With r²SCAN+rVV10, we obtain for ZrO2, tetragonal, S.G. P42/nmc, 18.8% of cation sites occupied by Sn (zero pressure, one Zr26Sn6O64 SQS) an average Bader charge of Sn of 2.59 e, an average Bader charge of Zr of 2.70 e and an average Bader charge of O of -1.34 e. Calculations on tetragonal (P42/nmc) ZrO2 with Sn on 25% of the cation sites (stress-free, one quasi-random Zr24Sn8O64 cell) with r²SCAN+rVV10 (remark: the tetragonal cell is distorted, and is tetragonal only on average) yield an average Bader charge of Sn of 2.59 e, an average Bader charge of Zr of 2.70 e and an average Bader charge of O of -1.33 e. With r²SCAN+rVV10, we obtain for P42/nmc-phase Hf0.5Zr0.5O2 with 6.25% Sn cation substitution and uncompensated vacancies on 3.12% of the O sites (zero pressure, one Hf15Zr15Sn2O62 SQS) an average Bader charge of Sn of 1.44 e, an average Bader charge of Hf of 2.73 e, an average Bader charge of Zr of 2.69 e and an average Bader charge of O of -1.36 e. Calculations on monoclinic P21/c Hf0.5Zr0.5O2 doped with 6.25% Sn on the cation sites (zero pressure, one Hf15Zr15Sn2O64 SQS) with r²SCAN+rVV10 yield an average Bader charge of Sn of 2.61 e, an average Bader charge of Hf of 2.72 e, an average Bader charge of Zr of 2.69 e and an average Bader charge of O of -1.35 e.